{"compound": "monoclinic TlPbCoCl5", "space_group": "#15", "method": "r²SCAN+U+rVV10", "ΔE_f [eV per atom]": -1.14}
{"compound": "rhombohedral LaScZn17", "space_group": "#160", "method": "r²SCAN", "ΔE_f [eV per atom]": -0.24}
{"compound": "rhombohedral LuAg3Cl6", "space_group": "#148", "method": "r²SCAN+rVV10", "ΔE_f [eV per atom]": -1.43}
{"compound": "monoclinic Sc2Pd3Zn2", "space_group": "#12", "method": "r²SCAN", "ΔE_f [eV per atom]": -0.74}
{"compound": "orthorhombic YbAuIn2", "space_group": "#63", "method": "r²SCAN", "ΔE_f [eV per atom]": -0.63}
{"compound": "Gd4TiO4Te4", "space_group": "C2/m", "method": "r²SCAN", "ΔE_f [eV per atom]": -2.65}
{"compound": "orthorhombic BaMg2F7", "space_group": "#65", "method": "r²SCAN", "ΔE_f [eV per atom]": -3.48}
{"compound": "hexagonal LaRu3Si2", "space_group": "#191", "method": "r²SCAN", "ΔE_f [eV per atom]": -0.69}